DFT results

r2SCAN predicts that Nb12WO33 in C2 has a K0 of 170 GPa. r2SCAN gives La3Lu3MoSn2 in P-62m a K0 of 60 GPa. r2SCAN predicts that Al4GeP3 in P-43m has a K0 of 80 GPa. r2SCAN predicts that Li3LaAs2 in R-3m has a K0 of 52 GPa. r2SCAN predicts that Ti2NbTc3 in Cmmm has a K0 of 227 GPa. r²SCAN+rVV10 predicts that ordered Sr0.75Ca0.25Bi3 in Pm has a K0 of 35 GPa. LDA predicts that TiAl2Ge in I4/mmm has a K0 of 122 GPa. r²SCAN+rVV10 gives KNaTl2Te4 in P4/mcc a K0 of 23 GPa.